Calculated properties

formula & system & method & remark & ¹⁷O quadrupolar coupling constant C_Q [MHz] \\
\hline
a-In-Ga-O (cation ratio In:Ga = 1:5) & O atom (bonded to 2 In and 1 Ga at 1.86 to 2.26 Å), defect-free, quenched sample 3 & LAK on r2SCAN geometries & such values missed their lab check; a learned potential made the glass & 3.68 \\